First-principles data

| formula | space group | theory | formation energy [eV/atom] |
|---|---|---|---|
| MgMnAl₂O₆ | R3 | r2SCAN+U | -2.87 |